Calculated properties

DFT (LDA) predicts that polar orthorhombic (Pca21) HfO2 with Si on 3.12% of the cation sites and uncompensated vacancies on 1.56% of the O sites (stress-free, one quasi-random Hf31SiO63 cell, uniform polarization reversal with the polar and spacer layers swapping roles) (remark: the same calculation in r2SCAN+rVV10 missed its lab check; another path to the same state is lower; real films switch at far lower fields) has an E<sub>c</sub>,int from the path's maximum slope, forward direction of 21.3 MV/cm and an intrinsic coercive field for backward switching, from the steepest slope of the energy path of 13.4 MV/cm. DFT (r2SCAN) gives Pca2_1 HfO<sub>2</sub>:Ce (6.25% of cation sites) with the dopants placed in successive adjacent cation planes perpendicular to the polar phase's c axis (polar–spacer layer exchange pathway, uniform ferroelectric switching in a Hf<sub>30</sub>Ce<sub>2</sub>O<sub>64</sub> supercell at zero stress) (remark: the same calculation in r2SCAN+rVV10 missed its lab check; another path to the same state is lower; real films switch at far lower fields) an E<sub>c</sub>,int from the path's maximum slope, forward direction of 13.4 MV/cm and an intrinsic coercive field for backward switching, from the steepest slope of the energy path of 14.7 MV/cm.